Computed values

Within r²SCAN, ordered Hf₀.₇₅Zr₀.₂₅ in P6̄m2, No. 187 is found to have a density of electronic states g(E) within roughly 0.2 eV on either side of the Fermi level of 0.705 states/eV per atom, a ⟨vF⟩ of 3.908 10⁵ m/s, a direction-averaged Drude plasma frequency of 3.978 eV, an intraband plasma energy for polarisation parallel to the basal plane of 4.116 eV, a Drude plasma frequency for light polarized along c of 3.685 eV and a (ρλ)_avg over directions of 15.44 10⁻¹⁶ Ω m².